First-principles data

melt-quenched amorphous InGaZnO<sub>4</sub> (quench rate 3 K/ps), O atom (bonded to 1 In and 3 Zn; 3.51 Å from the defect) at an O vacancy holding one H (charge -1; as H on metal; the missing O was bonded to 1 Ga and 3 Zn; nearest metals Zn at 2.0 Å, Ga at 2.0 Å, In at 2.1 Å, Zn at 2.8 Å and Ga at 2.9 Å) by r²SCAN (remark: such values missed their lab check; a learned potential made the glass; metals trap two of the electrons, and in HSE06 such forms are almost never as stable as charge +1) -> ¹⁷O QCC (C_Q) 3.99 MHz, quadrupole asymmetry parameter η 0.57